Simulation summary

crystal, symmetry, method, compression modulus [GPa]
Ga3AlSb2As2, "Fmm2, orthorhombic", HSE06 hybrid DFT, 62
CaLuZn, "I4mm, tetragonal", HSE06 hybrid DFT, 38
NaCd2GaS4, "I-42m, tetragonal", DFT (PBEsol), 50
barium hexafluorozirconate, "Fm-3m, cubic", PET-MAD-S 1.6 (machine-learned potential), 42